VAsO5 (vanadyl arsenate) in #2
functional: PBE+D3(BJ)
remark: doubtful
electron effective mass: 6.15 m₀

Ag4ClI3 in #156, -1% uniaxial strain along [11-20]
functional: LDA
electron effective mass: 0.20 m₀

KBiSn2O6 in #225
functional: GGA-PBEsol
electron effective mass: 0.27 m₀

PbCd3S4 in #160
functional: LDA
electron effective mass: 0.25 m₀

Ba2HfPbO6 in P4/mmm
functional: r²SCAN
electron effective mass: 0.21 m₀

Al4TeSeS2 in P3m1, +2% uniaxial strain along [11-20]
functional: LDA
remark: doubtful: the gap is so narrow that the bands may be inverted
electron effective mass: 0.59 m₀

CdZn3S4 in #156, +1% biaxial strain in the (0001) plane
functional: TPSS
electron effective mass: 0.17 m₀

SiP (silicon phosphide), nanosheet, -1% biaxial strain in its plane
functional: r²SCAN
remark: doubtful
electron effective mass: 0.66 m₀

LuTaO4 (lutetium tantalate) in #30
functional: LDA
electron effective mass: 1.27 m₀

orthorhombic silicon diselenide, -1.5% biaxial strain in the (001) plane
functional: r²SCAN+D3(BJ)
electron effective mass: 0.62 m₀

portlandite CaH2O2, +0.75% biaxial strain in the (0001) plane
functional: rSCAN
electron effective mass: 0.49 m₀

YScGa4N6 in Cm, -1.2% biaxial strain in the (001) plane
functional: GLLB-SC
electron effective mass: 0.39 m₀